First-principles data

Calculations on free holes in SrNiO3 (strontium nickelate) [P6_3mc] with r2SCAN+U with spin–orbit coupling yield a thermopower S with 1e+18 carriers/cm³ at 900 K of 744 μV/K, a thermopower S with 1e+19 carriers/cm³ at 900 K of 546 μV/K, a thermopower S with 1e+20 carriers/cm³ at 900 K of 350 μV/K and a thermopower S with 1e+21 carriers/cm³ at 900 K of 179 μV/K. Calculations on AgLaBaTe2S [Cmcm] (at 600 K) with r2SCAN+rVV10 yield an a-axis lattice thermal conductivity of a single 100 nm grain of 0.94 W/m·K, an intragrain lattice thermal conductivity along b for a grain size of 100 nm of 0.62 W/m·K and a lattice thermal conductivity along the c axis within a single 100 nm grain of 0.86 W/m·K. With DFT-r2SCAN, we obtain for KAsF6 (potassium hexafluoroarsenate) [R-3] a rate of change of the top mode's frequency with pressure of 4.5 cm-1/GPa, a mode Grüneisen parameter of the highest-frequency phonon of 0.14, a lowest mode gamma of vibrations at 50 cm-1 or higher of -0.01 and an elastic bulk modulus of 21 GPa. With DFT-r2SCAN, we obtain for the calcium magnesium sulfide Ca3MgS4 [P4/mmm] an isochoric specific heat capacity (298 K) of 0.672 J/(g K). Calculations on MgTeO4 [P2_1/c] (at 600 K) with DFT-r2SCAN yield a phonon frequency at 50% of cumulative κ_lat (grain size 100 nm) of 115 cm^-1 and a phonon frequency at 90% of cumulative κ_lat (grain size 100 nm) of 296 cm^-1. Calculations on chalcopyrite magnesium silicon arsenide (at 300 K) with DFT-r2SCAN yield a phonon frequency below which 50% of the heat is carried of 54 cm^-1 and a phonon frequency below which 90% of the heat is carried of 119 cm^-1. When Cs2Ni(SO4)2·6H2O (P21/c) is measured, the refractive index is 1.5087 (at 589 nm, least principal value, 298 K) and the size of the birefringence is 0.0075 (monoclinic Tutton's salt, single crystal, at 589 nm). Calculations on Cs2Ni(SO4)2·6H2O [P21/c] with r2SCAN+U and HSE06 yield a high-frequency dielectric constant ε_∞ of 2.26, an ionic dielectric constant ε_ion of 2.69, a refraction index of 1.50, a Δn of 0.009, a normal-incidence reflectance below the band gap of 0.041 and a clamped-ion polarisability of 25.3 Å³ per formula unit. Calculations on Sb3TeS6 [P21/m] with r2SCAN+rVV10 yield an elastic bulk modulus of 20 GPa.